Calculations on the initially clean (0001) facet of α-phase Al2O3 with HCl adsorbed to a surface density of 15.3 × 10¹⁴ molecules/cm² (simulation cell with a 1.37 nm² cross-section parallel to the surface) with r2SCAN+rVV10 (remark: a rebuilt layer, which a real surface needn't reach) yield a Bader charge state (average net charge) of newly added H attached to 1 O of 0.62 e and a mean bonded H-O interatomic distance, added H attached to 1 O of 0.982 Å.

Calculations on Ta4N5 (space group I4/m) with PBEsol on r2SCAN geometries yield a heat of formation of -1.3 eV atom⁻¹.

With HSE06 ΔSCF on r2SCAN geometries, we obtain for the H_i-N_O complex in cuprite cuprous oxide (charge 0, atom: Cu with 1 N at 1.87 Å and 1 O at 1.88 Å, 1.9 Å from the defect) (remark: such values missed their lab check, which had only other elements) an EB(Cu 2p) − EB(Cu 2p, perfect crystal) of 0.13 eV.

Calculations on the gas-phase reaction Si(CH3)3(N(CH3)2) + Si(OH)3(Si(OH)3) → Si(CH3)3(Si(OH)3) + Si(OH)3(N(CH3)2) (second reactant: a molecular model of an oxygen vacancy, which is an Si-Si bond; surface modeled: silica) with ωB97M-V//ωB97X-D3(BJ) (remark: not checked against measurements; part of the path wasn't followed, so the barrier may be higher) yield an activation enthalpy at 298 K relative to the separated reactants on the singlet surface of 94.0 kJ mol⁻¹.